[MACE-MPA-0 (machine-learned potential)] UV2 (P6/mmm) (remark: doubtful: it relaxed to a cell whose proportions differ from the given one's by over 8%): V/N = 16.0 Å^3/atom
[r2SCAN+D3(BJ)] rhombohedral PbBaF6 (No. 148): effective mass of electrons = 0.81 m0
[LDA] cubic CoIrHfSc (No. 216): DOS within ~0.2 eV of E_F = 0.760 states/eV per atom, average electron speed at the Fermi level = 3.804 10⁵ m/s, spin polarisation of the electronic states near the Fermi level = -8.03 %, highest spin magnetic moment among all atomic sites = 0.340 μ_B
[PBEsol] monoclinic AlLuCl6 (No. 5) (remark: doubtful: it includes the strain energy of another functional's geometry): E_form = -2.04 eV atom⁻¹
[MACE-MPA-0 (machine-learned potential)] monoclinic BiGaS2 (No. 15): V/N = 23.3 Å^3/atom
[HSE06] FeGaO3 (P63/mmc): onset of the high-absorption region (α ≥ 10/μm) = 4.137 eV, 589 nm reflectivity = 12.74 %, refractive index at a wavelength of 589 nm = 2.110, optical constant k at λ = 589 nm = 0.000, refractive index at a wavelength of 193 nm = 1.976, optical constant k at λ = 193 nm = 1.180
[LDA] HfNb2MoS8 (Imm2): DOS within ~0.4 eV of E_F = 0.642 states/eV per atom
[HSE06] monoclinic Mg2Ge3 (No. 12): calculated energy gap = 0.00 eV